First-principles data

* ordered Ga0.5Al0.5Sb (11-20) surface [P3m1, trigonal], 6.6 Å film: DFT-PBEsol (remark: doubtful: it includes the strain energy of another functional's geometry) surface energy 0.56 J/m2
* trigonal iron thiogallate, freestanding sheet, 2 layers: DFT-r2SCAN ionization energy 4.51 eV
* AsIn3PSb (010) surface [Imm2, orthorhombic], 8.9 Å film: PBE+D3(BJ) (remark: doubtful: it includes the strain energy of another functional's geometry) surface energy 0.61 J/m2
* CoFe3NiPt [Amm2, orthorhombic]: DFT-PBE formation energy -0.08 eV/atom
* Na2BrCl [P4/mmm], (110) surface, 5.8 Å film: DFT-PBEsol electron affinity 1.98 eV
* Heusler Fe2SnTi (110) surface [Fm-3m, cubic], 4.2 Å film: DFT-PBEsol (remark: doubtful) mean distance to the nearest neighbour 2.320 Å, distance between the film's outermost nuclei 2.831 Å, shortest distance between two atoms 2.229 Å
* Al6As5P (10-10) surface [P31m, trigonal], 6.0 Å film: PET-MAD-S 1.6 (machine-learned potential) surface energy 0.81 J/m2
* CoFeLi2O4 [R-3m, rhombohedral], Cd_Li, 1 in 8: DFT-PBEsol lattice constant a 2.836 Å, lattice constant c 28.62 Å, mean distance from the doped site to its 6 nearest neighbours 2.210 Å, change in volume per atom 4.984 %
* InAl2PAs2 [Imm2], (100) surface, 4.1 Å film: PBE+D3(BJ) (remark: doubtful: it includes the strain energy of another functional's geometry) surface energy 0.75 J/m2
* HfZrTi2Se8 [Pm], neutral Se vacancy (site 4 of 8), 24-atom cell: DFT-PBEsol (remark: doubtful) net spin moment of the cell 0.102 μB, largest spin moment on one atom 0.135 μB
* CaPt6Zr [P4/mmm, tetragonal], Ta_Zr, 1 in 4: DFT-PBE (remark: doubtful) density of states within about 0.4 eV of the Fermi level 0.592 states/eV per atom
* InGaAlAs3 [Imm2]: DFT-PBE lattice constant a 4.160 Å, lattice constant b 4.166 Å, lattice constant c 17.68 Å
* Ga4SeS3 [P3m1], neutral S vacancy (site 2 of 3), under -0.8% of biaxial strain in the (0001) plane, 32-atom cell: PBE0@PBE theoretical widest gap near the Fermi level 1.541 eV, theoretical gap between filled and empty levels 1.541 eV
* Mo2Nb2W (0001) surface [R-3m, rhombohedral], 4.6 Å film: optB86b-vdW work function 3.81 eV
* MgZnSe2 [P3m1], As substituting for Se (next to 1 Mg and 3 Zn), 1 in 18: mBJ net spin moment of the cell 1 μB, largest spin moment on one atom 0.284 μB
* Co2NiSi6 (10-10) surface [P-3m1, trigonal], 6.6 Å film: DFT-PBE work function 4.83 eV